Ba5Sr2O9 in I4/mmm, no. 139 by r2SCAN -> electronic contribution to the dielectric constant 3.68, wavenumber of the lowest optical phonon at the Γ point 36 cm^-1, highest zone-centre phonon wavenumber with the longitudinal-optical (LO) correction 940 cm^-1